Simulation summary

Nb5WMn4 in P4/mmm, (110) surface, 6.5 Å film by hybrid DFT (HSE06) => calculated band gap E<sub>g</sub> 0.0 eV
Y8CP3Se3 in R-3m, neutral He interstitial, 30-atom cell by DFT (r2SCAN) => electronic DOS in a window of about ±0.4 eV centered on the Fermi energy 0.432 states/eV per atom
Ti2InN in P63/mmc, (10-10) surface, 13.2 Å film by HISS (remark: doubtful: it includes the strain energy of another functional's geometry) => surface energy γ 2.4 J m-2
Cs<sub>2</sub>AuCuSe<sub>2</sub> in C2/m, neutral cesium on the gold site, periodic cell with 36 atoms by DSH => calculated max. energy gap near E<sub>F</sub> 3.787 eV, calculated E<sub>LUMO</sub> − E<sub>HOMO</sub> 3.787 eV
Mg<sub>2</sub>CuGaSe<sub>4</sub> in I-42m, arsenic on the selenium site, 1 out of 20 by optPBE-vdW => substitution energy 1.9 eV
Rh<sub>2</sub>NiInC in P4/mmm by HSE03 => elastic stiffness coefficient c<sub>44</sub> 39.79 GPa, Poisson's ratio from the Hill-averaged bulk and shear moduli 0.360, longitudinal wave velocity of the polycrystalline aggregate 5.609 km s⁻¹, isotropic aggregate V<sub>S</sub> 2.620 km s⁻¹, elastic Debye temperature θ<sub>D</sub> 375.7 K
MgCdZn<sub>2</sub>Se<sub>4</sub> in P3m1, neutral magnesium on the cadmium site, relative to the pure elements, supercell of 32 atoms by DFT (PBEsol) => defect formation enthalpy ΔH<sub>f</sub> -1.4 eV
NbPdSi in Pnma, vanadium on the niobium site, doped with 25% vanadium by DFT (r2SCAN) => electronic DOS in a window of about ±0.4 eV centered on the Fermi energy 0.579 states/eV per atom
FePt<sub>2</sub> in P6<sub>3</sub>/mmc, (11-20) face, slab thickness = 8.6 Å by DFT (LDA) => electronic DOS in a window of about ±0.2 eV centered on the Fermi energy 1.008 states/eV per atom, maximum site-projected spin moment 3.225 Bohr magnetons
CdPtSi in Pnma by hybrid DFT (HSE06) => electronic DOS in a window of about ±0.4 eV centered on the Fermi energy 0.225 states/eV per atom
Ca<sub>5</sub>Ga<sub>3</sub> in Fmmm, neutral calcium on the gallium site (site 2 of 3), periodic cell with 32 atoms by DFT (r2SCAN) => maximum host-atom displacement Δr<sub>max</sub> 0.560 Å
B2 NiAl in Pm-3m, magnesium on the aluminum site, 1 out of 16 by TM => electronic DOS in a window of about ±0.4 eV centered on the Fermi energy 0.466 states/eV per atom